{"formula": "amorphous SiO₂ surface with OH at an areal density of 4.1 nm⁻²", "case": "C atom (in C6H14NSi; bonded to 2 H and 2 C; one of 2 alike) of the adsorbed product of the step O-H* + SiMe3(NC4H8) → O-SiMe2(NC4H8)* + CH4, surface coverage 0.69 nm⁻²", "xc": "r2SCAN+rVV10", "remark": "one small patch, and a learned potential made the glass; the surface is metastable, as it has a lower form; the product may have lower forms", "carbon–hydrogen bond length [angstrom]": 1.09, "C-C bond distance [angstrom]": 1.53, "vertical offset Δz from the highest non-H atom of the pre-adsorption surface [angstrom]": -0.6}
{"formula": "bare Ru(0001)", "case": "C atom (bonded to H, N and 2 C; C-N 1.44 Å, C-C 1.52 Å) of intact adsorbed SiH3(NiPr2), coverage 0.99 per nm²", "xc": "r2SCAN+rVV10", "remark": "at best metastable, as a reacted form is lower", "carbon–hydrogen bond length [angstrom]": 1.17, "vertical offset Δz from the highest non-H atom of the pre-adsorption surface [angstrom]": 3.1}
{"formula": "clean (0001) face of Al₂O₃ in the alpha phase", "case": "C atom (bonded to H and 2 C, and to Al of the surface) of intact adsorbed pyrrole, surface coverage 0.73 nm⁻²", "xc": "r2SCAN+rVV10", "carbon–hydrogen bond length [angstrom]": 1.08, "shortest C–C bond length [angstrom]": 1.40, "longest C–C bond [angstrom]": 1.44, "r(C_ads–Al_surf) [angstrom]": 2.23, "vertical offset Δz from the highest non-H atom of the pre-adsorption surface [angstrom]": 2.6}
{"formula": "clean AlN(101̄0)", "case": "C atom (in C4H12NSi; bonded to 3 H and Si; one of 2 alike) of reacted SiMe2(NMe2)2 (split into C4H12NSi (on Al and N) and C2H6N (on Al)), surface coverage 1.08 nm⁻²", "xc": "r2SCAN+rVV10", "remark": "other products may be lower", "carbon–hydrogen bond length [angstrom]": 1.09, "carbon–silicon bond length [angstrom]": 1.86, "vertical offset Δz from the highest non-H atom of the pre-adsorption surface [angstrom]": 2.8}